Calculated properties

Calculations on a Cr_Si center in β-silicon nitride (P6₃/m, No. 176) with HSE06 yield a distance from the Cr atom to its nearest neighbour, N (charge +1) of 1.76 Å, a displacement of the Cr atom from the lattice site (charge +1) of 0.04 Å, a distance from the Cr atom to its nearest neighbour, N (charge 0) of 1.79 Å, a displacement of the Cr atom from the lattice site (charge 0) of 0.07 Å, a distance from the Cr atom to its nearest neighbour, N (charge -1) of 1.88 Å and a displacement of the Cr atom from the lattice site (charge -1) of 0.11 Å. With DD-RSH-CAM, we obtain for Cr on Y's site in YAl3N4 (Cm) (an ordered alloy) a distance from the Cr atom to its nearest neighbour, N (charge -1) of 2.06 Å and a displacement of the Cr atom from the lattice site (charge -1) of 0.09 Å. With DD-RSH-CAM, we obtain for a Crᵢ center in monoclinic ordered Ga₀.₁₂₅Al₀.₈₇₅N (Cm, No. 8) (ordered alloy) a distance from the Cr atom to its nearest neighbour, N (charge +3) of 2.01 Å, a distance from the Cr atom to its nearest neighbour, N (charge +2) of 2.03 Å, a distance from the Cr atom to its nearest neighbour, N (charge +1) of 2.12 Å and a distance from the Cr atom to its nearest neighbour, N (charge 0) of 1.96 Å.